DFT results

Task: estimate the DFT (r2SCAN) result for 4H-SiC (P63mc) with B on 2.08% of the Si sites (1.0×10²¹ cm⁻³) (periodic array of neutral dopants, site beside 4 C (hexagonal), at the undoped r2SCAN lattice, site symmetry 3m) (remark: the same calculation in HSE06 missed its lab check; another form is close in energy, and other methods may prefer it).
Answer: change in conductivity effective mass on including SOC (pristine host, rigid-band model, same hole density) 0.0 %

Task: estimate the DFT (r2SCAN) result for Si3Ge (P-4m2) with As on 0.694% of the Si sites (2.5×10²⁰ cm⁻³) (ordered alloy, periodic array of neutral dopants, site beside 2 Si and 2 Ge, at the undoped r2SCAN lattice, site symmetry mm2) (remark: the same calculation in HSE06 missed its lab check; another form is close in energy, and other methods may prefer it).
Answer: change in optical m* on switching on spin-orbit coupling for the pristine host in the rigid-band approximation (RBA) at the same n-type carrier density 0.0 %

Q: What does DFT (r2SCAN) give for hexagonal ZnO (P63mc) with Sc substituting for 2.78% of the Zn atoms (1.2×10²¹ cm⁻³) (periodically repeated neutral dopants, lattice constants fixed at the undoped r2SCAN values) (remark: the same calculation in HSE06 missed its lab check)?
A: The change in optical m* on switching on spin-orbit coupling for the pristine host in the rigid-band approximation (RBA) at the same n-type carrier density is 0.0 %.

Task: estimate the DFT (r2SCAN) result for InAs:Ge (F-43m, N_Ge = 6.6×10²⁰ cm⁻³, 3.7% of In sites) (ordered neutral dopants, lattice constants fixed at pristine r2SCAN+rVV10 values) (remark: the same calculation in HSE06 missed its lab check).
Answer: change in optical m* on switching on spin-orbit coupling for the pristine host in the rigid-band approximation (RBA) at the same n-type carrier density 0.0 %

Task: estimate the r²SCAN on r²SCAN+rVV10 geometries result for 2H-MoS2 (P63/mmc) with V on 12.5% of the Mo sites (2.3×10²¹ cm⁻³) (bulk layered crystal, periodic array of neutral dopants, at the undoped r2SCAN+rVV10 lattice) (remark: the same calculation in HSE06 missed its lab check).
Answer: change in conductivity effective mass on including SOC (pristine host, rigid-band model, same hole density) 0.0 %

Task: estimate the DFT (r2SCAN) result for heavily tellurium-doped 3C-SiC (F-43m) with 1.56% silicon-site substitution (7.6×10²⁰ cm⁻³) (periodically repeated neutral dopants, lattice constants fixed at the undoped r2SCAN values) (remark: the same calculation in HSE06 missed its lab check).
Answer: change in optical m* on switching on spin-orbit coupling for the pristine host in the rigid-band approximation (RBA) at the same n-type carrier density 0.0 %

Q: What does r²SCAN on r²SCAN+rVV10 geometries give for hexagonal MoS₂ (2H, P63/mmc) with 12.5% Re occupancy of the Mo site (2.3×10²¹ Re atoms/cm³) (bulk layered phase, periodic dopants (q = 0), cell fixed to the undoped r2SCAN+rVV10 lattice) (remark: the same calculation in HSE06 missed its lab check)?
A: The change in optical m* on switching on spin-orbit coupling for the pristine host in the rigid-band approximation (RBA) at the same n-type carrier density is 1 %.

Q: What does DFT (r2SCAN) give for hexagonal ZnO (P63mc) with Nb substituting for 2.78% of the Zn atoms (1.2×10²¹ cm⁻³) (periodic array of neutral dopants, at the undoped r2SCAN lattice, site symmetry m) (remark: the same calculation in HSE06 missed its lab check; another form is close in energy, and other methods may prefer it; dopant states pin the Fermi level, so the carrier count is an estimate)?
A: The change in optical m* on switching on spin-orbit coupling for the pristine host in the rigid-band approximation (RBA) at the same n-type carrier density is 0.0 %.

Q: What does DFT (r2SCAN) give for InAs:Ge (F-43m, N_Ge = 5.6×10²⁰ cm⁻³, 3.12% of In sites) (ordered neutral dopants, lattice constants fixed at pristine r2SCAN+rVV10 values) (remark: the same calculation in HSE06 missed its lab check)?
A: The change in optical m* on switching on spin-orbit coupling for the pristine host in the rigid-band approximation (RBA) at the same n-type carrier density is 0.0 %.

Q: What does DFT (r2SCAN) give for heavily gallium-doped Si₃Ge (P-4m2) with 4.17% silicon-site substitution (1.5×10²¹ cm⁻³) (ordered alloy, periodic array of neutral dopants, site beside 2 Si and 2 Ge, at the undoped r2SCAN lattice, site symmetry mm2) (remark: the same calculation in HSE06 missed its lab check; another form is close in energy, and other methods may prefer it)?
A: The change in conductivity effective mass on including SOC (pristine host, rigid-band model, same hole density) is 2 %.

Q: What does DFT (r2SCAN) give for silicon (space group Fd-3m) with a substitutional gallium concentration of 1.5×10²¹ atoms/cm³ (3.12 at.%) (periodically repeated neutral dopants, lattice constants fixed at the undoped r2SCAN values) (remark: the same calculation in HSE06 missed its lab check)?
A: The change in conductivity effective mass on including SOC (pristine host, rigid-band model, same hole density) is 1 %.

Q: What does DFT (r2SCAN) give for Bi-doped Si₃Ge (P-4m2, 0.694% of Si sites substituted, 2.5×10²⁰ cm⁻³) (ordered alloy, periodic array of neutral dopants, site beside 2 Si and 2 Ge, at the undoped r2SCAN lattice, site symmetry mm2) (remark: the same calculation in HSE06 missed its lab check; another form is close in energy, and other methods may prefer it)?
A: The change in optical m* on switching on spin-orbit coupling for the pristine host in the rigid-band approximation (RBA) at the same n-type carrier density is 0.0 %.

Q: What does DFT (r2SCAN) give for GaAs:S (F-43m, N_S = 3.4×10²⁰ cm⁻³, 1.56% of As sites) (periodically repeated neutral dopants, lattice constants fixed at the undoped r2SCAN values) (remark: the same calculation in HSE06 missed its lab check)?
A: The change in optical m* on switching on spin-orbit coupling for the pristine host in the rigid-band approximation (RBA) at the same n-type carrier density is 1 %.

Q: What does DFT (r2SCAN) give for SiGe:Bi (F-43m, N_Bi = 2.2×10²⁰ cm⁻³, 0.926% of Si sites) (ordered-alloy model, periodic arrangement of neutral dopant atoms, cell size and shape as in the undoped r2SCAN bulk) (remark: the same calculation in HSE06 missed its lab check)?
A: The change in optical m* on switching on spin-orbit coupling for the pristine host in the rigid-band approximation (RBA) at the same n-type carrier density is -1 %.

Task: estimate the DFT (r2SCAN) result for InAs:S (F-43m, N_S = 6.6×10²⁰ cm⁻³, 3.7% of As sites) (ordered neutral dopants, lattice constants fixed at pristine r2SCAN+rVV10 values) (remark: the same calculation in HSE06 missed its lab check).
Answer: change in optical m* on switching on spin-orbit coupling for the pristine host in the rigid-band approximation (RBA) at the same n-type carrier density 0.0 %

Q: What does DFT (r2SCAN) give for P42/mnm SnO₂ containing 8.6×10²⁰ W atoms/cm³ in place of 3.12% of the Sn atoms (periodically repeated neutral dopants, lattice constants fixed at the undoped r2SCAN values) (remark: the same calculation in HSE06 missed its lab check)?
A: The change in optical m* on switching on spin-orbit coupling for the pristine host in the rigid-band approximation (RBA) at the same n-type carrier density is 0.0 %.

Q: What does DFT (r2SCAN) give for InP (F-43m) with Sn on 1.56% of the In sites (3.1×10²⁰ cm⁻³) (periodic array of neutral dopants, at the undoped r2SCAN+rVV10 lattice) (remark: the same calculation in HSE06 missed its lab check)?
A: The change in optical m* on switching on spin-orbit coupling for the pristine host in the rigid-band approximation (RBA) at the same n-type carrier density is 0.0 %.

Q: What does r²SCAN on r²SCAN+rVV10 geometries give for MoS₂ (2H polytype, P63/mmc) containing 7.7×10²⁰ P atoms per cm³ on 2.08% of its S lattice sites (bulk layered phase, periodic dopants (q = 0), cell fixed to the undoped r2SCAN+rVV10 lattice) (remark: the same calculation in HSE06 missed its lab check)?
A: The change in conductivity effective mass on including SOC (pristine host, rigid-band model, same hole density) is 0.0 %.

Task: estimate the DFT (r2SCAN) result for C2/m β-Ga₂O₃ with 2.5% Ge substitution on the Ga sublattice (9.5×10²⁰ dopants/cm³) (periodic array of neutral dopants, site beside 4 O, at the undoped r2SCAN lattice, site symmetry m) (remark: the same calculation in HSE06 missed its lab check; another form is close in energy, and other methods may prefer it).
Answer: change in optical m* on switching on spin-orbit coupling for the pristine host in the rigid-band approximation (RBA) at the same n-type carrier density 0.0 %

Task: estimate the DFT (r2SCAN) result for antimony-doped 4H-SiC (P6_3mc) with [Sb_C] = 7.6×10²⁰ cm⁻³ (1.56% of that sublattice) (periodic array of neutral dopants, site beside 4 Si (hexagonal), at the undoped r2SCAN lattice, site symmetry 3m) (remark: the same calculation in HSE06 missed its lab check; another form is close in energy, and other methods may prefer it).
Answer: change in optical m* on switching on spin-orbit coupling for the pristine host in the rigid-band approximation (RBA) at the same n-type carrier density 0.0 %

Task: estimate the r²SCAN on r²SCAN+rVV10 geometries result for 2H-WSe2 (P63/mmc) with V on 2% of the W sites (3.2×10²⁰ cm⁻³) (bulk layered crystal, periodic array of neutral dopants, at the undoped r2SCAN+rVV10 lattice) (remark: the same calculation in HSE06 missed its lab check).
Answer: change in conductivity effective mass on including SOC (pristine host, rigid-band model, same hole density) -13 %

Q: What does DFT (r2SCAN) give for the 3C polytype of SiC (F-43m) with tellurium substituting for 3.12% of the carbon at a dopant density of 1.5×10²¹ cm⁻³ (periodically repeated neutral dopants, lattice constants fixed at the undoped r2SCAN values) (remark: the same calculation in HSE06 missed its lab check)?
A: The change in optical m* on switching on spin-orbit coupling for the pristine host in the rigid-band approximation (RBA) at the same n-type carrier density is 0.0 %.

Task: estimate the DFT (r2SCAN) result for β-Ga₂O₃ (space group C2/m) doped with 1.6×10²¹ cm⁻³ Nb (4.17% substitution on the Ga sublattice) (periodic array of neutral dopants, site beside 6 O, at the undoped r2SCAN lattice, site symmetry m) (remark: the same calculation in HSE06 missed its lab check; dopant states pin the Fermi level, so the carrier count is an estimate).
Answer: change in optical m* on switching on spin-orbit coupling for the pristine host in the rigid-band approximation (RBA) at the same n-type carrier density 0.0 %

Q: What does DFT (r2SCAN) give for Te-doped Si₃Ge (P-4m2, 6.25% of Ge sites substituted, 7.5×10²⁰ cm⁻³) (ordered-alloy model, periodic arrangement of neutral dopant atoms, cell size and shape as in the undoped r2SCAN bulk) (remark: the same calculation in HSE06 missed its lab check)?
A: The change in optical m* on switching on spin-orbit coupling for the pristine host in the rigid-band approximation (RBA) at the same n-type carrier density is 0.0 %.

Task: estimate the DFT (r2SCAN) result for Bi-doped Si₃Ge (P-4m2, 2.08% of Ge sites substituted, 2.5×10²⁰ cm⁻³) (ordered-alloy model, periodic arrangement of neutral dopant atoms, cell size and shape as in the undoped r2SCAN bulk) (remark: the same calculation in HSE06 missed its lab check).
Answer: change in optical m* on switching on spin-orbit coupling for the pristine host in the rigid-band approximation (RBA) at the same n-type carrier density 0.0 %

Q: What does DFT (r2SCAN) give for diamond-structure Ge (Fd-3m) in which As replaces 1.56% of the atoms (N_As = 6.8×10²⁰ cm⁻³) (periodic array of neutral dopants, at the undoped r2SCAN lattice, conduction band edge taken at L) (remark: the same calculation in HSE06 missed its lab check)?
A: The change in optical m* on switching on spin-orbit coupling for the pristine host in the rigid-band approximation (RBA) at the same n-type carrier density is 0.0 %.

Task: estimate the DFT (r2SCAN) result for SiGe (F-43m) at a substitutional Tl doping level of 7.3×10²⁰ cm⁻³ (Si-site dopant fraction x = 3.12%) (ordered alloy phase, periodic dopants in the neutral charge state, lattice vectors of the r2SCAN-relaxed undoped host) (remark: the same calculation in HSE06 missed its lab check).
Answer: change in conductivity effective mass on including SOC (pristine host, rigid-band model, same hole density) 8 %

Task: estimate the DFT (r2SCAN) result for SiGe:Sb (F-43m, N_Sb = 2.2×10²⁰ cm⁻³, 0.926% of Si sites) (ordered-alloy model, periodic arrangement of neutral dopant atoms, cell size and shape as in the undoped r2SCAN bulk) (remark: the same calculation in HSE06 missed its lab check).
Answer: change in optical m* on switching on spin-orbit coupling for the pristine host in the rigid-band approximation (RBA) at the same n-type carrier density -1 %

Task: estimate the DFT (r2SCAN) result for GaN (P63mc) with Zn on 6.25% of the Ga sites (2.7×10²¹ cm⁻³) (periodic array of neutral dopants, at the undoped r2SCAN lattice) (remark: the same calculation in HSE06 missed its lab check).
Answer: change in conductivity effective mass on including SOC (pristine host, rigid-band model, same hole density) 0.0 %

Task: estimate the DFT (r2SCAN) result for SnO2 (P42/mnm) with H on 1.04% of the O sites (5.7×10²⁰ cm⁻³) (periodic array of neutral dopants, at the undoped r2SCAN lattice) (remark: the same calculation in HSE06 missed its lab check).
Answer: change in optical m* on switching on spin-orbit coupling for the pristine host in the rigid-band approximation (RBA) at the same n-type carrier density 0.0 %

Task: estimate the DFT (r2SCAN) result for 3C-SiC (F-43m) with Al on 6.25% of the Si sites (3.0×10²¹ cm⁻³) (periodic array of neutral dopants, at the undoped r2SCAN lattice) (remark: the same calculation in HSE06 missed its lab check).
Answer: change in conductivity effective mass on including SOC (pristine host, rigid-band model, same hole density) 0.0 %

Q: What does DFT (r2SCAN) give for heavily As-doped 4H-SiC (P6_3mc) with 6.25% substitution on the Si sublattice (3.0×10²¹ cm⁻³) (periodic array of neutral dopants, site beside 4 C (quasi-cubic), at the undoped r2SCAN lattice, site symmetry 3m) (remark: the same calculation in HSE06 missed its lab check; another form is close in energy, and other methods may prefer it)?
A: The change in optical m* on switching on spin-orbit coupling for the pristine host in the rigid-band approximation (RBA) at the same n-type carrier density is 0.0 %.